Calculated properties

We ran GGA-PBEsol on Co5Cu [P-62m] (+1.2% uniaxial strain along [1-100]) (remark: doubtful) and found that its mean transverse strain is -0.350 %. When Sr2CuO2I2 [I4/mmm] (-0.8% uniaxial strain along [110]) is calculated with PBE+D3(BJ), the mean transverse strain is 0.259 %. When 4H-SrMnO3 (+2.4% strain applied along the [1-100] axis) is calculated with GGA-PBEsol (remark: not the ground state), the mean transverse strain is -0.541 %. We ran GGA-PBEsol on ordered Sn0.2Si0.8C [P3m1] (+3% strain applied along the [11-20] axis) and found that its mean transverse strain is -0.503 %. We ran rev-vdW-DF2 on h-BN [P63/mmc] (+1.6% uniaxial strain along [1-100]) and found that its mean transverse strain is -0.130 %. We ran PBE+D3(BJ) on ordered MoSe1.5Te0.5 [P3m1] (-1.5% strain applied along the [11-20] axis) and found that its mean transverse strain is 0.275 %. We ran GGA-PBE on ordered Mg0.5Zn0.5O [R-3m] (+1.5% strain applied along the [0001] axis) and found that its mean transverse strain is -0.318 %. We ran GGA-PBE on GaAlNAs [R3m] (-1% strain applied along the [0001] axis) and found that its mean transverse strain is 0.274 %. We ran r²SCAN on Zn2SSe [P3m1] (-1.5% uniaxial strain along [11-20]) and found that its mean transverse strain is 0.429 %. We ran GGA-PBE on strontium calcium aluminum oxide (SrCaAl2O6) [P4/mmm] (-1.5% strain applied along the [001] axis) and found that its mean transverse strain is 0.393 %. We ran r²SCAN on zirconium tantalum carbide (ZrTa5C6) [P-3m1] (-1% strain applied along the [11-20] axis) and found that its mean transverse strain is 0.233 %. When 27R-SiC (-0.8% strain applied along the [11-20] axis) is calculated with GGA-PBEsol, the mean transverse strain is 0.121 %.